First-principles data

Within transition-state theory on rev-vdW-DF2//r2SCAN+rVV10, the reaction Mo(NtBu)2(NMe2)2 → Mo(NtBu)(NMe2)2* + NtBu* (Mo(NtBu)2(NMe2)2 = bis(tert-butylimido)bis(dimethylamido)molybdenum) at a full inhibitor layer of butanethiol (bound by BuSH → C4H9* + S* + ½ H2; 2.7 per nm²) on bare (110) face of tungsten (1.48 nm² supercell, gas pressure 10 Pa) (remark: not checked against measurements; from a constrained structure, not a true saddle; the inhibitors move aside, over an unknown barrier; the product can fall back, so it assumes a further step that takes 1 s; with estimated vibrations) is found to have a log10(net TOF / s⁻¹) at 150 °C, without competing reactions of -34.4, a log10(net TOF / s⁻¹) at 250 °C, without competing reactions of -31.6 and a log10(net TOF / s⁻¹) at 350 °C, without competing reactions of -29.7.